First-principles data

Crystal & Symmetry & System & Method & Remark & Defect formation energy [eV] \\
\hline
Cd2ZnSTe2 & P3m1 & point defect Cd_{Zn}⁰, 24-atom cell, μi = μi(pure element) & PBEsol & - & 0.12 \\
Hf5C4N & R-3m & point defect O_{i}⁰, 30-atom cell, μi = μi(pure element) & MACE-MPA-0 (machine-learned potential) & - & 0.44 \\
In2NAs & R3m & neutral In vacancy (3-fold site), under -2% of biaxial strain in the (0001) plane (on the ordered crystal's own axes), 28-atom cell, from the pure elements & r²SCAN & - & 2.57 \\
wurtzite AlN & P6_3mc & point defect H_{i}⁰, N-rich limit, 48-atom supercell & MACE-MPA-0 (machine-learned potential) & - & 1.79 \\
ordered Sn0.75Ge0.25O2 & Pmmm & point defect H_{i}⁰, 24-atom cell, μi = μi(pure element) & r²SCAN & - & 0.94 \\
Ta2NbN3 & P-6m2 & neutral Nb-on-Ta antisite, 24-atom cell, from the pure elements & PBE & - & -0.06 \\
Li2NbSbO6 & R3 & point defect Li_{i}⁰, 40-atom cell, μi = μi(pure element) & LAK & doubtful: it includes the strain energy of another functional's geometry & -0.62 \\
MnZnO2 & P1 & point defect Va_{Zn}⁰ (site 2 of 2), 32-atom cell, μi = μi(pure element) & r²SCAN & doubtful: it includes the strain energy of another functional's geometry & 3.07 \\
TaNbN & P3m1 & point defect Va_{Nb}⁰, 27-atom cell, μi = μi(pure element) & PBEsol & - & 2.98 \\
Ta2NbWAl12 & Pmmm & point defect Va_{Al}⁰ (site 5 of 6), 32-atom cell, μi = μi(pure element) & PBE & doubtful: it includes the strain energy of another functional's geometry & 1.33 \\
ordered Mg0.5Zn0.5O & R-3m & point defect Mg_{Zn}⁰, 28-atom cell, μi = μi(pure element) & MACE-MPA-0 (machine-learned potential) & - & -2.84 \\
Co2NiSi6 & P-3m1 & point defect Va_{Co}⁰, 36-atom cell, μi = μi(pure element) & MACE-MPA-0 (machine-learned potential) & - & 2.71 \\
Mg2GeSiN4 & Pc & neutral N vacancy (site 4 of 4), 32-atom cell, from the pure elements & PBE & - & 3.86 \\
Sr2Co2O5 & P4/mmm & point defect Va_{Sr}⁰, 36-atom cell, μi = μi(pure element) & PBE & - & 6.04 \\
ordered Ge0.125Si0.875 & R3m & point defect Va_{Si}⁰ (site 3 of 7), Si-rich limit, 32-atom supercell & rev-vdW-DF2 & doubtful: it includes the strain energy of another functional's geometry & 2.15 \\
1T-PtTe2 & - & point defect Te_{i}⁰, Pt-rich limit, 27-atom supercell & r²SCAN & - & 4.19 \\